Calculated properties

The neutral Ta self-interstitial in TaHf3Se7Te (No. 156) (36-atom cell, μi = μi(pure element)) was studied in GGA-PBE (remark: doubtful: it includes the strain energy of another functional's geometry), where its formation energy equals 1.44 eV. Within GGA-PBE, orthorhombic zinc silicon nitride (No. 33) is found to have a volume of 10.6 Å³/atom. an AlGaP2(11-20) slab (No. 156) (d_slab = 9.7 Å) was studied in PET-OMat-S (machine-learned potential), where its surface energy equals 0.74 J/m2. Within r²SCAN, a neutral S antisite on the Se site in Li3PS2Se2 (No. 42) (32-atom cell, μi = μi(pure element)) (remark: doubtful: it includes the strain energy of another functional's geometry) is found to have a formation energy of -0.36 eV. The (11-20) surface of MgSnN2 (P3m1) (8.6 Å film) was studied in revTPSS, where its electron affinity equals 4.78 eV. The neutral Se self-interstitial in orthorhombic iron diselenide (24-atom supercell) was studied in r²SCAN (remark: doubtful), where its net spin moment of the cell equals 2 μB. Within GGA-PBEsol, the (11-20) surface of Al2PAs (R3m) (15.8 Å film) is found to have a surface energy of 0.89 J/m2. The (100) surface of LiFeP (P4/nmm) (3.6 Å film) was studied in GGA-PBEsol (remark: doubtful), where its mean distance to the nearest neighbour equals 2.275 Å, its distance between the film's outermost nuclei equals 1.956 Å and its shortest distance between two atoms equals 2.136 Å. a PtSeTe(11-20) slab (No. 156) (d_slab = 9.8 Å) was studied in GGA-PBE, where its density of states within about 0.2 eV of the Fermi level equals 0.289 states/eV per atom. Within GGA-PBE, the (101) surface of CuO (P42/mmc) (5.1 Å film) is found to have a surface energy of 0.49 J/m2. a B3As2Sb(11-20) slab (No. 156) (d_slab = 5.2 Å) was studied in WC (remark: doubtful: it includes the strain energy of another functional's geometry), where its surface energy equals 1.48 J/m2. Within GGA-PBEsol, PtRu (No. 123) is found to have a calculated band gap of 0.00 eV. Within PBE+D3(BJ), the (110) face of sodium iodide (NaI) (No. 225) (d_slab = 11.3 Å) is found to have an electron affinity of 2.34 eV. In experiments on NaI (Fm-3m), the electron affinity is 1.5 eV. Within r2SCAN+SOC, a W2TaN3(11-20) slab (No. 187) (d_slab = 7.3 Å) is found to have a density of states within about 0.2 eV of the Fermi level of 0.401 states/eV per atom. Within GGA-PBEsol, V3MoO8 (Immm) is found to have a volume of 10.0 Å³/atom. Within PBEsol0, BiIn2Ag3O6 (No. 12) is found to have a calculated smallest direct gap of 3.887 eV.